{"formula": "loss of N(CH3)2 from adsorbed Al(N(CH3)2)Br2, giving AlBr2* + N(CH3)2* on Al-terminated D023-ZrAl3(110)", "xc": "harmonic transition-state theory on r²SCAN+rVV10//rev-vdW-DF2", "remark": "the same calculation in rev-vdW-DF2 missed its lab check on barriers", "log10 of the forward rate constant in s⁻¹ (200 °C)": 4.4, "log10 of the forward rate constant in s⁻¹ (300 °C)": 6.0, "log10 of the forward rate constant in s⁻¹ (400 °C)": 7.2, "log10 of the backward rate constant in s⁻¹ (300 °C, per site at unit coverages)": 5.6, "log10 of the reaction probability per collision from the gas (300 °C)": 0.0}
{"formula": "α-Al2O3", "sg": "R-3c", "case": "Cl_{O}-V_{Al} complex, most stable configuration of each charge state", "xc": "HSE06 hybrid DFT", "remark": "not checked against measurements", "relaxation volume (charge -2, Fermi level at the valence band top) [Å³]": 11.3, "relaxation volume (charge -2, Fermi level at the conduction band bottom) [Å³]": -5.1, "slope of the formation energy with tensile biaxial strain in the (001) plane (charge -2, Fermi level at the valence band top) [meV/%]": -417, "slope of the formation energy with tensile strain under uniaxial stress along [100] (charge -2, Fermi level at the valence band top, minimum over orientations) [meV/%]": -186, "slope of the formation energy with tensile strain under uniaxial stress along [100] (charge -2, Fermi level at the valence band top, maximum over orientations) [meV/%]": -70}